Computed values

Q: What does r2SCAN+U give for FeCuBi2O6 (No. 146)?
A: The ΔE_f is -1.27 eV per atom.

Task: estimate the r2SCAN+rVV10 result for InMg2CuSe4 (No. 121).
Answer: average volume per atom 25.1 Å³ per atom

Task: estimate the r²SCAN result for AlZnTa (No. 38).
Answer: net spin moment 0.00 Bohr magnetons per atom

Q: What does r²SCAN give for stannite HgCu2GeS4 (No. 121)?
A: The κ_L along the highest-κ direction at room temperature (r2SCAN, BTE) is 2.28 W/(m·K), the average lattice thermal conductivity κ_L at room temperature without isotope scattering (Boltzmann transport equation, r2SCAN) is 1.93 W/(m·K), the Γ_4ph/Γ_total of heat-carrying phonons at room temperature (r2SCAN, BTE) is 25.9 %, the phonon MFP at 50% of cumulative κ_L at room temperature from the Boltzmann transport equation with r2SCAN is 68.2 nm, the lattice thermal conductivity along the a axis at room temperature from the Boltzmann transport equation with r2SCAN is 2.28 W/(m·K) and the component of the lattice thermal conductivity tensor along b at room temperature (DFT-r2SCAN, BTE) is 2.28 W/(m·K).

Task: estimate the anisotropic Eliashberg theory in r2SCAN result for GaIrY2 (No. 11).
Answer: r2SCAN superconducting critical temperature from the anisotropic Eliashberg equations 2.7 K

Q: What does r2SCAN+rVV10 give for AlGe2Sb (No. 122)?
A: The crystallographic density D_x is 4.67 g/cm³, the decomposition energy (negative if stable) is 149 meV/atom and the E_coh per atom is 3.64 eV per atom.

Task: estimate the r²SCAN result for Pd5MgP (No. 123).
Answer: ΔE_f -0.61 eV per atom

Task: estimate the r²SCAN result for Ga3SiCN3 (No. 6) (temperature: 300, grain: 1000).
Answer: κ_L along the highest-κ direction at room temperature (r2SCAN, BTE) 153.15 W/(m·K), average lattice thermal conductivity κ_L at room temperature without isotope scattering (Boltzmann transport equation, r2SCAN) 143.22 W/(m·K), Γ_4ph/Γ_total of heat-carrying phonons at room temperature (r2SCAN, BTE) 2.5 %, phonon MFP at 50% of cumulative κ_L at room temperature from the Boltzmann transport equation with r2SCAN 816.6 nm, lattice thermal conductivity along the a axis at room temperature from the Boltzmann transport equation with r2SCAN 122.02 W/(m·K) and component of the lattice thermal conductivity tensor along b at room temperature (DFT-r2SCAN, BTE) 153.15 W/(m·K)